First-principles data

At the r2SCAN meta-GGA level, interstitial O2 in amorphous Ga-Zn-O (Ga:Zn = 2:1) (charge -1, as a superoxide ion, with O bonded to Ga at 2.14 Å, and O bonded to Zn at 2.07 Å) (remark: a learned potential made the glass) shows a O-O bond length of 1.324 Å, a highest harmonic wavenumber of the defect's atoms, with the host held of 1175 cm-1 and a mean Bader charge of that O of -0.39 e.